When trigonal Mg4Pd2Zn3 (space group P-3m1) is calculated with DFT (r2SCAN), the maximum ρλ over the transport axes is 13.1 ×10⁻¹⁶ Ω m².
We ran DFT (r2SCAN) on orthorhombic Y6Mg5Ge (space group Cmmm) and found that its maximum ρλ over the transport axes is 29.6 ×10⁻¹⁶ Ω m².